First-principles data

| Formula | Space group | Case | Theory | Result |
|---|---|---|---|---|
| rhombohedral ZnSiAs2 (zinc silicon diarsenide) | #160 | Zn-site Ga, Ga doping level: 25% | PBE | electronic DOS in a window of about ±0.4 eV centered on the Fermi energy 0.190 states/eV per atom |
| monoclinic ordered Sb2S1.5Te1.5 | #8 | - | rSCAN | electronic DOS in a window of about ±0.4 eV centered on the Fermi energy 0.264 states/eV per atom |
| monoclinic Cr2Mo2FeCoB4 | #10 | - | PBE | electronic DOS in a window of about ±0.4 eV centered on the Fermi energy 0.784 states/eV per atom; degree of spin polarisation around EF -1.79 %; largest on-site spin moment 1.728 Bohr magnetons; mixing energy relative to Mo4FeCoB4 and Cr4FeCoB4 in the P4/m structure 27.44 meV atom⁻¹ |
| orthorhombic ordered Ba2MgInSi1.5Ge0.5 | #42 | neutral native Mg interstitial, 24-atom supercell | PBE | electronic DOS in a window of about ±0.4 eV centered on the Fermi energy 0.354 states/eV per atom |
| monoclinic intermetallic W6Mo | #12 | - | PBEsol | electronic DOS in a window of about ±0.4 eV centered on the Fermi energy 0.488 states/eV per atom |
| tetragonal NbSiAs | #129 | Nb-site Ta, substitution level 1/8 | r2SCAN+rVV10 | electronic DOS in a window of about ±0.4 eV centered on the Fermi energy 0.223 states/eV per atom |
| L10 NiZn | P4/mmm | neutral Ni-on-Zn antisite, under +3% of biaxial strain in the (001) plane, 32-atom cell | PBE | electronic DOS in a window of about ±0.4 eV centered on the Fermi energy 0.516 states/eV per atom |
| C15 ZrV2 | - | neutral Zr vacancy, 24-atom supercell | PBEsol | electronic DOS in a window of about ±0.4 eV centered on the Fermi energy 1.466 states/eV per atom |